Simulation summary

We ran r²SCAN+rVV10 on a 180° domain wall of (110) orientation in Zr0.75Hf0.25O2 in its polar orthorhombic Pca2_1 structure (with the tetragonal pattern reversed and the polar layers in register, cations ordered with one Hf in each 12-atom cell) and found that its mean bond length of Hf (inside a domain) is 2.144 Å, its mean bond length of Zr (inside a domain) is 2.160 Å, its mean bond length of Zr (at the wall) is 2.162 Å, its mean bond length of Hf (at the wall) is 2.142 Å, its mean bond length of Zr (at the moving wall's transition state) is 2.165 Å and its mean bond length of Hf (at the moving wall's transition state) is 2.116 Å.

We ran r2SCAN on a Ga atom (bonded to 4 O; 3.95 Å from the defect) at an O vacancy holding two H (charge 0; as two H on metals; the missing O was bonded to 1 In and 3 Ga; nearest metals Ga at 2.1 Å, Ga at 2.1 Å, In at 2.3 Å, Ga at 2.8 Å and In at 3.5 Å) in amorphous oxide of In and Ga in the atomic ratio 1:5 (remark: not checked against measurements; a learned potential made the glass; with the core hole its sign may differ) and found that its initial-state Ga 1s binding-energy shift (relative to its element's mean in the defect-free film) is -0.09 eV and its initial-state Ga 1s binding-energy shift (relative to the same atom without the defect) is -0.17 eV.

We ran r²SCAN on r²SCAN+rVV10 geometries on intact adsorbed 3-hexyne on α-cristobalite SiO2(101) with 4.9 single silanols per nm² (coverage 0.61 per nm²) and found that its shift of the vacuum level by the adsorbate (relative to the adsorbate-free surface) is -0.21 eV.

When N_Si in zinc-blende SiGe (an ordered alloy, net spin 1 μB at charge 0 and 0 μB at charge -1, in a metastable form at charge -1) is calculated with DD-r²SCAN (remark: the same atoms are lower as another defect), the mass-weighted displacement ΔQ between the charge states (0/-1) is 0.64 amu^½ Å and the largest displacement of an atom between the charge states (0/-1) is 0.02 Å.